DFT (r2SCAN) run on Re3OsN (Pmma) finished: net magnetic moment μ = 0.0 μB per atom
r2SCAN+rVV10 run on TlSbO3 (P-31c) finished: compression modulus = 44 GPa